Calculated properties

* TiAl3N4 (I4/mmm), (100) surface plane, 4.1 Å thick film: optB88-vdW (remark: doubtful: it includes the strain energy of another functional's geometry) surface formation energy 1.5 J/m2
* LiMgBN2 (I-4m2), (100) surface plane, 7.6 Å thick film: GGA-PBEsol surface formation energy 0.7 J/m2
* MgZr2 (C2/m), (10-11) surface plane, 10.9 Å thick film: SevenNet-l3i5 (machine-learned potential) surface formation energy 0.8 J/m2
* Cs3ClBr2 (P-3m1), (10-10) surface plane, 17.4 Å thick film: GGA-PBEsol surface formation energy 0.2 J/m2
* Cu4ZrS4 (I-42m), (001) surface plane, 10.7 Å thick film: r2SCAN meta-GGA surface formation energy 0.2 J/m2
* BaOsCoO6 (P312), (11-20) surface plane, 5.1 Å thick film: HSE06 hybrid DFT surface formation energy 0.3 J/m2
* Y3PtPd2Sn3 (P-62m), (10-10) surface, 19.3 Å film: HSE06 hybrid DFT (remark: doubtful: it includes the strain energy of another functional's geometry) surface formation energy 1.3 J/m2
* ordered In0.6Al0.4P0.6Sb0.4 (Cm), (010) surface plane, 4.2 Å thick film: HSE06 hybrid DFT surface formation energy 0.5 J/m2